lanthanum yttrium vanadium oxide La₃YV₄O₁₆ (C222), at a temperature of 600 K | r²SCAN | median free path (heat carriers) 14 nm | median speed (heat carriers) 3.4 km/s | median lifetime (heat carriers) 3.4 ps
Ru2ZrGe (Fm-3m), at 600 K | r²SCAN | median free path (heat carriers) 11 nm | median speed (heat carriers) 2.7 km/s | median lifetime (heat carriers) 4.6 ps
Ba2MnTeO6 (Fm-3m), at 300 K | r²SCAN+U | median free path (heat carriers) 26 nm | median speed (heat carriers) 2.7 km/s | median lifetime (heat carriers) 8.6 ps
hafnium zirconium selenide HfZr₂Se₆ (P3̄m1), at a temperature of 300 K | r²SCAN+rVV10 | median free path (heat carriers) 56 nm | median speed (heat carriers) 2.4 km/s | median lifetime (heat carriers) 18 ps
phenacite (beryllium orthosilicate), at a temperature of 600 K | r²SCAN | median free path (heat carriers) 54 nm | median speed (heat carriers) 5.5 km/s | median lifetime (heat carriers) 10 ps
CuRhAsO6 (P-31c), at 600 K | r²SCAN | median free path (heat carriers) 7.8 nm | median speed (heat carriers) 3.6 km/s | median lifetime (heat carriers) 2.0 ps
SiC (P3m1), at 300 K | r²SCAN | median free path (heat carriers) 720 nm | median speed (heat carriers) 7.0 km/s | median lifetime (heat carriers) 87 ps
sodium calcium tantalum oxide Na₃Ca₂TaO₆ (Fddd), at a temperature of 300 K | r²SCAN | median free path (heat carriers) 44 nm | median speed (heat carriers) 3.5 km/s | median lifetime (heat carriers) 12 ps
silver manganese aluminum telluride Ag₂MnAlTe₄ (I4̄), at a temperature of 300 K | r²SCAN+rVV10 | median free path (heat carriers) 65 nm | median speed (heat carriers) 1.4 km/s | median lifetime (heat carriers) 37 ps
barium nickel iron oxide BaNi₃FeO₈ (C2/m), at a temperature of 600 K | r²SCAN+U | median free path (heat carriers) 11 nm | median speed (heat carriers) 3.7 km/s | median lifetime (heat carriers) 2.7 ps
ZnInGaSe₂S₂ (C2), at a temperature of 300 K | r²SCAN | median free path (heat carriers) 120 nm | median speed (heat carriers) 2.2 km/s | median lifetime (heat carriers) 46 ps
samarium magnesium hydride SmMg₂H₇ (P4₁2₁2), at a temperature of 300 K | r²SCAN | median free path (heat carriers) 9.7 nm | median speed (heat carriers) 2.5 km/s | median lifetime (heat carriers) 4.1 ps
Te₂O₃F₂ (P1̄), at a temperature of 300 K | r²SCAN+rVV10 | median free path (heat carriers) 19 nm | median speed (heat carriers) 2.1 km/s | median lifetime (heat carriers) 8.8 ps
SrTiTeO₆ (P312), at a temperature of 600 K | r²SCAN | median free path (heat carriers) 12 nm | median speed (heat carriers) 2.9 km/s | median lifetime (heat carriers) 4.3 ps
orthorhombic palladium disulfide (Pbca), at a temperature of 600 K | r²SCAN+rVV10 | median free path (heat carriers) 40 nm | median speed (heat carriers) 3.3 km/s | median lifetime (heat carriers) 12 ps
strontium gold phosphide SrAu₂P₄ (Fddd), at a temperature of 600 K | r²SCAN | median free path (heat carriers) 3.4 nm | median speed (heat carriers) 1.7 km/s | median lifetime (heat carriers) 2.0 ps
Ba₂La₃Si₃O₁₂F (P6₃/m), at a temperature of 300 K | r²SCAN | median free path (heat carriers) 46 nm | median speed (heat carriers) 2.7 km/s | median lifetime (heat carriers) 16 ps
silver(I) tellurate (C2/m), at a temperature of 600 K | r²SCAN | median free path (heat carriers) 2.8 nm | median speed (heat carriers) 2.7 km/s | median lifetime (heat carriers) 0.92 ps
magnesium telluride (P6₃/m), at a temperature of 300 K | r²SCAN+rVV10 | median free path (heat carriers) 30 nm | median speed (heat carriers) 1.4 km/s | median lifetime (heat carriers) 19 ps
calcium rhodium boride CaRh₂B₂ (Fddd), at a temperature of 300 K | r²SCAN | median free path (heat carriers) 49 nm | median speed (heat carriers) 3.0 km/s | median lifetime (heat carriers) 16 ps
MgAl₂TeS₆ (C2/c), at a temperature of 600 K | r²SCAN | median free path (heat carriers) 25 nm | median speed (heat carriers) 2.7 km/s | median lifetime (heat carriers) 8.3 ps
SrCd2Sb2 (P-3m1), at 300 K | r²SCAN+rVV10 | median free path (heat carriers) 52 nm | median speed (heat carriers) 1.7 km/s | median lifetime (heat carriers) 28 ps
lanthanum zirconium oxide La₂ZrO₅ (Pnma), at a temperature of 300 K | r²SCAN | median free path (heat carriers) 15 nm | median speed (heat carriers) 2.9 km/s | median lifetime (heat carriers) 5.1 ps
Ag2MgSnS4 (P-42m), at 300 K | r²SCAN | median free path (heat carriers) 6.9 nm | median speed (heat carriers) 1.9 km/s | median lifetime (heat carriers) 3.5 ps
PtTe₂F (C2/m), at a temperature of 600 K | r²SCAN+rVV10 | median free path (heat carriers) 12 nm | median speed (heat carriers) 2.0 km/s | median lifetime (heat carriers) 5.5 ps
Hg2Mo2O7 (P-1), at 600 K | r²SCAN | median free path (heat carriers) 3.5 nm | median speed (heat carriers) 2.1 km/s | median lifetime (heat carriers) 2.5 ps
cesium manganese arsenide CsMnAs (P4/nmm), at a temperature of 300 K | r²SCAN+rVV10 | median free path (heat carriers) 21 nm | median speed (heat carriers) 1.5 km/s | median lifetime (heat carriers) 13 ps
CaCrO4 (I41/a), at 300 K | r²SCAN | median free path (heat carriers) 7.9 nm | median speed (heat carriers) 2.9 km/s | median lifetime (heat carriers) 2.8 ps
high-pressure uranic oxide, at a temperature of 300 K | r²SCAN | median free path (heat carriers) 18 nm | median speed (heat carriers) 2.0 km/s | median lifetime (heat carriers) 7.8 ps
silver nickel palladium oxide Ag₂NiPdO₄ (P2/m), at a temperature of 600 K | r²SCAN+U | median free path (heat carriers) 16 nm | median speed (heat carriers) 3.0 km/s | median lifetime (heat carriers) 5.0 ps
ZnNiPtO4 (Imma), at 300 K | r²SCAN+U | median free path (heat carriers) 230 nm | median speed (heat carriers) 2.9 km/s | median lifetime (heat carriers) 69 ps
La2SiO5 (P21/c), at 600 K | r²SCAN | median free path (heat carriers) 15 nm | median speed (heat carriers) 2.9 km/s | median lifetime (heat carriers) 3.7 ps